First-principles data

According to r²SCAN, Pb₂AlZr₄N₂ (space group R3m) has a density of 7.86 g/cm³, an energy above competing phases of 96 meV/atom, a cohesive energy of 5.61 eV/atom and a states at Fermi level of 0.39 per eV per atom.
According to r2SCAN+rVV10, Ca2N (space group Fd-3m) has a magnetic moment of 0.0 μB per atom.
According to r2SCAN+rVV10, MgCu₂SiTe₄ (space group Pmn2₁) has a bulk modulus of 35 GPa.
According to r²SCAN, W10FeAl (space group P3m1) has a formation energy of 0.0 eV per atom.
At the HSE06 level, In₈Te₁₂S₃ (space group C2/c) shows a theoretical least direct gap of 1.64 eV.
At the r²SCAN level, a (0 2 1)-oriented Cu₃YS₃ surface (space group Pnma) shows a surface energy of 0.5 J/m².
At the r2SCAN+rVV10 level, Ba₂C₃ (space group C2/m) shows a formation energy of -0.1 eV per atom.
At the r2SCAN+U level, Ge₂MoO₆ (space group C2/c) shows a magnetic moment of 0.2 μB per atom.